Computed values

formula & space group & method & result \\
\hline
MgGe$_{2}$S$_{2}$Se & I4/mmm, No. 139 & HSE & volume per atom 19.9 Å³ per atom \\
La6SnPbO4 & Cmmm & HSE & density of states N(E) averaged over approximately E$_{F}$ ± 0.4 eV 0.312 states/eV per atom; maximum zone-centre vibrational frequency of the computational cell 376.5 1/cm \\
BSi$_{2}$P & I$\bar{4}$2d, No. 122 & vdW-DF3-opt1 & lowest optical-branch frequency at the BZ center (negative for an imaginary mode) 199.6 1/cm \\
Ti2N & P-3m1 & r²SCAN & calculated band-gap energy 0.00 eV \\